Crystal; Space group; Case; Functional; Result
rock-salt ZnO; Fm-3m, #225; Sn replacing Zn, on 1 of 27 sublattice sites; DFT (r2SCAN); "a-axis lattice constant 4.305 Å; average distance from the dopant site to its 6 nearest neighbors 2.276 Å; per-atom volume change ΔV/V_0 2.652 %"
TiTa2Ge3Si3; C2, #5; Hf replacing Ta, 16.7% Hf-doped; DFT (r2SCAN); "a-axis lattice constant 4.858 Å; b 8.454 Å; c lattice constant 6.687 Å; average distance from the dopant site to its 10 nearest neighbors 2.773 Å; per-atom volume change ΔV/V_0 1.138 %"
Cs2LiIrBr6; P-3m1, #164; -; hybrid DFT (HSE06); "a-axis lattice constant 7.666 Å; c lattice constant 6.530 Å"
HfTiSSe3; P3m1, #156; -; r²SCAN+D3(BJ); "a-axis lattice constant 3.622 Å; c lattice constant 24.09 Å"
YRhGa; Pnma, #62; In replacing Ga, on 1 of 8 sublattice sites; DFT (r2SCAN); "a-axis lattice constant 6.824 Å; b 4.314 Å; c lattice constant 7.794 Å; average distance from the dopant site to its 4 nearest neighbors 2.721 Å; per-atom volume change ΔV/V_0 1.548 %"
chalcopyrite CuBSe2; I-42d, #122; -; DFT (r2SCAN); "a-axis lattice constant 5.287 Å; c lattice constant 9.673 Å"
SrLaPd2As2; P-3m1, #164; K replacing Sr, on 1 of 4 sublattice sites; DFT (r2SCAN); "a-axis lattice constant 4.326 Å; c lattice constant 8.625 Å; average distance from the dopant site to its 12 nearest neighbors 3.377 Å; per-atom volume change ΔV/V_0 0.905 %"
Ta3MoSi2C6; P3m1; N substituting for C (site 5 of 6), 1 in 24; DFT (r2SCAN); "a-axis lattice constant 3.223 Å; c lattice constant 16.77 Å; average distance from the dopant site to its 4 nearest neighbors 2.032 Å; per-atom volume change ΔV/V_0 -0.256 %"
LuCuO2; P6_3/mmc, #194; Hf replacing Lu, on 1 of 8 sublattice sites; DFT (r2SCAN); "a-axis lattice constant 3.407 Å; c lattice constant 11.37 Å; average distance from the dopant site to its 6 nearest neighbors 2.107 Å; per-atom volume change ΔV/V_0 -1.288 %"
Ag6ZnGa; P4/mmm, #123; -; DFT (r2SCAN); "a-axis lattice constant 4.107 Å; c lattice constant 7.918 Å"
MgZn3S4; I-42m, #121; -; DFT (r2SCAN); "a-axis lattice constant 5.459 Å; c lattice constant 10.89 Å"
Hf3ZrFe4; P4/mmm, #123; -; DFT (PBEsol); "a-axis lattice constant 3.103 Å; c lattice constant 12.43 Å"
YGe2TaO8; I-4m2; La substituting for Y, 1 in 4; DFT (r2SCAN); "a-axis lattice constant 6.825 Å; c lattice constant 6.230 Å; average distance from the dopant site to its 8 nearest neighbors 2.411 Å; per-atom volume change ΔV/V_0 1.613 %"
hexagonal delafossite ScCuO2; -; S replacing O, on 1 of 16 sublattice sites; DFT (r2SCAN); "a-axis lattice constant 3.245 Å; c lattice constant 11.37 Å; mean distance between the dopant and the closest atom 2.108 Å; per-atom volume change ΔV/V_0 1.744 %"
ZrZn3; Pm-3m; -; DFT (r2SCAN); a-axis lattice constant 4.034 Å
CoPd; -; slab model of the (0001) surface, film thickness ~8 Å, {111}-oriented with respect to the parent cubic axes; DFT (PBEsol); "a-axis lattice constant 2.637 Å; mean nearest-neighbour (NN) spacing 2.498 Å; thickness between the outermost atoms 6.067 Å"